DFT results

When Ba(NH3)(BH4)2 [Pnma, #62] is calculated with r²SCAN, the electrons per atom (filled shells, H 1s) is 0.9 and the band centre from the valence band top (filled shells, H 1s) is -2.64 eV. We ran r²SCAN on ZnIn4Ga [I422, #97] and found that its electrons per atom (filled shells, Ga 4s) is 1.3, its band centre from the Fermi level (filled shells, Ga 4s) is -5.89 eV, its electrons per atom (filled shells, Ga 4p) is 2.3 and its band centre from the Fermi level (filled shells, Ga 4p) is -3.93 eV. When Ba6Au5 [Immm, #71] is calculated with r²SCAN, the mean Bader charge (Ba) is 1.16 e and the mean Bader charge (Au) is -1.39 e. We ran r²SCAN on KTl2F3 [Immm, #71] and found that its mean Bader basin volume (K) is 19.0 Å³, its mean Bader basin volume (Tl) is 28.4 Å³ and its mean Bader basin volume (F) is 15.9 Å³.